1. GaHgRbF6 (P312): r²SCAN mean electron effective mass 0.81 electron masses